formula	space group	method	mean distance from the Tl site to its 2 nearest neighbours [Å]
TlCu7O4	P2/m, monoclinic	DFT (r2SCAN)	2.610